According to DFT (PBEsol), SnHfSiO6 (P2) has a volume of 20.0 Å³ per atom.